| Crystal | Space group | Case | Theory | Remark | Result |
|---|---|---|---|---|---|
| CdAl2 | Immm | (100) slab, t_film = 7.2 Å | DFT (PBEsol) | doubtful | density of states within about 0.2 eV of the Fermi level 0.412 states/eV per atom |
| Mn2Al5 | P4/mbm | (100) surface, 13.2 Å film | DFT-LDA | - | density of states within about 0.2 eV of the Fermi level 0.550 states/eV per atom; spin polarisation near the Fermi level -25.47 %; largest spin moment on one atom 3.218 μB |
| MoReS4 | Pmmn | ultrathin sheet, 2-layer slab | DFT (PBEsol) | - | density of states within about 0.2 eV of the Fermi level 0.457 states/eV per atom |
| SnSTe | P3m1 | ultrathin sheet, number of layers: 1 | PBEsol+D3(BJ)+SOC | - | density of states within about 0.2 eV of the Fermi level 0.350 states/eV per atom |
| osbornite (TiN) | - | - | PW91 | - | density of states within about 0.2 eV of the Fermi level 0.411 states/eV per atom; mean Fermi velocity 7.193 10⁵ m/s |
| Ti2NBr | P-6m2 | (11-20) slab, t_film = 6.2 Å | DFT (PBE) | - | density of states within about 0.2 eV of the Fermi level 0.932 states/eV per atom |
| rock salt ScS | Fm-3m | - | DFT-LDA | - | density of states within about 0.2 eV of the Fermi level 0.543 states/eV per atom; mean Fermi velocity 7.104 10⁵ m/s |
| InBi | - | (100) film, about 12 Å thick, with Sb for the outermost Bi | DFT (PBEsol) | - | density of states within about 0.2 eV of the Fermi level 0.439 states/eV per atom |
| TaWSi4 | - | (010) film, about 8 Å thick ({001} on the underlying tetragonal axes), with Al for the outermost Si | DFT-LDA | doubtful | density of states within about 0.2 eV of the Fermi level 0.509 states/eV per atom |
| HfNbC2 | P-6m2 | (11-20) surface, 9.6 Å film | DFT (PBEsol) | - | density of states within about 0.2 eV of the Fermi level 0.627 states/eV per atom |
| TaRu2Al | P4/mmm | (110) surface, 4.4 Å film | r2SCAN meta-GGA | - | density of states within about 0.2 eV of the Fermi level 0.873 states/eV per atom |
| bcc W | - | (111) slab, t_film = 3.6 Å | DFT (PBEsol) | - | density of states within about 0.2 eV of the Fermi level 1.734 states/eV per atom |
| C54 TiGe2 | Fddd | (001) slab, t_film = 8.7 Å | DFT (PBEsol) | - | density of states within about 0.2 eV of the Fermi level 0.932 states/eV per atom |
| IrAl3 | R-3m | (11-20) slab, t_film = 5.8 Å | DFT (PBEsol) | doubtful | density of states within about 0.2 eV of the Fermi level 0.481 states/eV per atom |
| Tl2WCl6 | Fm-3m | - | DFT-LDA | - | density of states within about 0.2 eV of the Fermi level 1.164 states/eV per atom |
| Ge2Sn | P-3m1 | - | r2SCAN meta-GGA | - | density of states within about 0.2 eV of the Fermi level 0.064 states/eV per atom |
| Zr2InC MAX phase | - | - | DFT (PBEsol) | - | density of states within about 0.2 eV of the Fermi level 0.281 states/eV per atom |
| HfPtGe2 | Pmn2_1 | (100) slab, t_film = 7.6 Å | PW91 | - | density of states within about 0.2 eV of the Fermi level 0.554 states/eV per atom |
| GaAlNAs | R3m | - | r2SCAN+rVV10 | - | density of states within about 0.2 eV of the Fermi level 0.129 states/eV per atom |
| HfNi2Si2 | I4/mmm | - | DFT (PBEsol) | - | density of states within about 0.2 eV of the Fermi level 0.524 states/eV per atom |
| AuAg | - | (11-20) film, about 9 Å thick ({110} on the underlying cubic axes), with Mg for the outermost Ag | DFT (PBEsol) | - | density of states within about 0.2 eV of the Fermi level 0.305 states/eV per atom |
| ThS | Fm-3m | - | DFT (PBEsol) | - | density of states within about 0.2 eV of the Fermi level 0.639 states/eV per atom |
| WMoS2Te2 | Pm | ultrathin sheet, 2-layer slab | PBE+D3(BJ) | - | density of states within about 0.2 eV of the Fermi level 0.348 states/eV per atom |
| TaW | P2/m | (100) slab, t_film = 9.4 Å | DFT (PBE) | - | density of states within about 0.2 eV of the Fermi level 0.833 states/eV per atom |
| 1T-TaS2 | P-3m1 | ultrathin sheet, number of layers: 1 | r2SCAN meta-GGA | - | density of states within about 0.2 eV of the Fermi level 0.467 states/eV per atom |
| Au3Cu | Pm-3m | - | DFT (PBE) | - | density of states within about 0.2 eV of the Fermi level 0.307 states/eV per atom |
| Au2CuSn | P4mm | (110) surface, 10.1 Å film | DFT (PBE) | - | density of states within about 0.2 eV of the Fermi level 0.383 states/eV per atom |
| Zr3Si2 | P4/mbm | (100) slab, t_film = 10.7 Å | r2SCAN meta-GGA | - | density of states within about 0.2 eV of the Fermi level 0.887 states/eV per atom |
| fcc Ni | - | (111) slab, t_film = 8.0 Å | DFT (PBEsol) | - | density of states within about 0.2 eV of the Fermi level 1.763 states/eV per atom; spin polarisation near the Fermi level -80.94 %; largest spin moment on one atom 0.662 μB |
| PtTe | R-3m | ultrathin sheet, 2-layer slab | r2SCAN+rVV10 | - | density of states within about 0.2 eV of the Fermi level 0.441 states/eV per atom |
| Ti3CN2 | P-3m1 | (10-10) slab, t_film = 7.9 Å | DFT (PBEsol) | - | density of states within about 0.2 eV of the Fermi level 0.410 states/eV per atom |
| ordered In0.6Ga0.4 | I4/mmm | (100) slab, t_film = 5.1 Å | DFT (PBE) | doubtful | density of states within about 0.2 eV of the Fermi level 0.533 states/eV per atom |